{"formula": "hydroxylated (101) face of α-cristobalite SiO2 with 4.9 OH nm⁻² present as single silanols", "case": "band of the antisymmetric C-H stretch of CH2 bonded to two C (mixed with the antisymmetric C-H stretch of CH3 bonded to C; one mode per cell) at the reacting site after the step O-H* + Si(nPr)(OMe)3 → O-Si(nPr)(OMe)2* + MeOH, 1.6 nm² cell", "xc": "rev-vdW-DF2", "remark": "such values missed their lab check in r2SCAN+rVV10; the product may have lower forms", "band position (harmonic approximation) [cm-1]": 2971}
{"formula": "Si(001)-(2×1) surface terminated with hydrogen except at the reaction site", "case": "band of the Si-Si stretch of SiH3 bonded to Si (mixed with the motion of the slab's own bonds; one mode per cell) at the reacting site after the step Si2H6(g) → SiH3* + SiH3* (at neighbouring atoms of two dimers in one row (bare Si and bare Ge)), 2.4 nm² cell", "xc": "GGA-PBEsol", "remark": "the product may have lower forms; less sure, as it couples to atoms that were held", "band position (harmonic approximation) [cm-1]": 453}